Computed values

G0W0@ωB97X-D3(BJ)//ωB97X-D3(BJ) run on gaseous AlH3(AsH3), name: (arsine)trihydridoaluminium finished: binding energy of occupied level 1 (counted from the highest, with levels of like energy grouped) = 10.6 eV
rev-vdW-DF2//r²SCAN+rVV10 run on H/GaAs(110) with 3.0 H atoms nm⁻² adsorbed on the originally clean surface, 1.35 nm² slab cell (remark: r2SCAN+rVV10 missed its lab check on level shifts) finished: shift of the vacuum level from the unmodified surface (against the potential deep in the slab) = -0.06 eV
r²SCAN with semicore states run on non-crystalline In–Ga–Zn oxide with [In]:[Ga]:[Zn] = 2:1:3, O atom (bonded to 1 In and 2 Zn at 1.94 to 2.07 Å), non-defective cell, melt-quench realization 3 (remark: such values missed their lab check; a learned potential made the glass) finished: quadrupole coupling C_Q of ¹⁷O = 3.53 MHz
r²SCAN+rVV10 run on oxygen vacancy near the interface of silicon (110) with SiO2, 2.6 Å into the amorphous SiO2 from interface 1, total charge 0, reaction: Si-Si + H2 → Si-H + H-Si (remark: one path at one site in one model; may include a change elsewhere in the stack; not checked against measurements) finished: forward barrier = 2.17 eV, reverse barrier = 2.92 eV, reaction energy (final less initial state) = -0.74 eV
r²SCAN run on c-boron nitride, O–C defect pair (O_N–C_B), lowest formation energy configuration for each q (remark: not checked against measurements) finished: lowest principal value of the elastic dipole (positive if it expands the crystal) (charge +1, Fermi level at the valence band top) = -4.7 eV, middle principal value of the elastic dipole (positive if it expands the crystal) (charge +1, Fermi level at the valence band top) = -4.7 eV, highest principal value of the elastic dipole (positive if it expands the crystal) (charge +1, Fermi level at the valence band top) = 18.7 eV
r²SCAN+rVV10 run on pristine rutile SnO2(110), etch step SF4(g) → F (on 1 Sn) + SF3 (on 1 O) (SF4 breaking its S-F bond), A_cell = 1.29 nm² (remark: sensitive to the slab's thickness) finished: zero-point correction to the reaction energy (from the separated reactants to the product) = 0.03 eV
optB88-vdW//rev-vdW-DF2 run on Ir(CH2CHCH2)3 on the (111) surface of iridium precovered with 1.9 CH2CHCH2 species per nm², slab cell with a surface area of 1.61 nm² (remark: the same calculation in rev-vdW-DF2 missed its lab check on clean surfaces) finished: adsorption energy (negative if bound) = -1.16 eV
HSE06 on r²SCAN geometries run on amorphous In-Zn oxide (In:Zn = 1:2), Zn atom (bonded to 4 O; 2.98 Å from the defect) at an O vacancy with two H 4.3 Å away (charge 0; as two H on metals; the missing O was bonded to 4 In; the metals nearest to the vacant site are In at 2.2 Å, In at 2.7 Å, In at 2.7 Å, In at 2.9 Å and Zn at 3.0 Å) (remark: such values missed their lab check; a learned potential made the glass; includes a lasting rearrangement of the glass) finished: quadrupole coupling C_Q of ⁶⁷Zn = 18.9 MHz